Simulation summary

Calculations on an O atom (neighbours Zn at 1.92 Å (which has 3 O), Zn at 1.93 Å (4 O), Zn at 1.94 Å (5 O), Zn at 2.19 Å (5 O); 3.39 Å from the defect) at an O vacancy (charge +1; the missing O was bonded to 1 In, 1 Ga and 2 Zn; nearest metals Ga at 1.6 Å, Zn at 2.1 Å, In at 2.3 Å, Zn at 2.7 Å and Ga at 3.4 Å) in a-InGaZnO4 model prepared by cooling at 270 K/ps with LAK on r²SCAN geometries (remark: a learned potential made the glass; the structure isn't a minimum in HSE06; this form is never the stable one in HSE06) yield a spin-up minus spin-down s-electron count in the atomic PAW sphere of 0.003 electrons and a p-projected spin density integrated over the atomic PAW sphere of 0.054 electrons.
Calculations on a Zn atom (neighbours O at 1.88, 2.02, 2.09 and 2.09 Å; H at 1.77 Å; nearest metal Ga at 2.88 Å; 1.77 Å from the defect) at interstitial H (charge 0; as H on metal; nearest metals Zn at 1.8 Å, Ga at 2.4 Å, Ga at 2.6 Å, Ga at 3.1 Å and Ga at 3.3 Å) in amorphous mixed oxide of indium, gallium and zinc in the atomic proportions 1:3:2 with LAK on r²SCAN geometries (remark: a learned potential made the glass; this form is never the stable one in HSE06) yield a spin-up minus spin-down s-electron count in the atomic PAW sphere of -0.013 electrons, a p-projected spin density integrated over the atomic PAW sphere of 0.010 electrons and a d contribution to the atomic spin moment inside the PAW sphere of 0.078 electrons.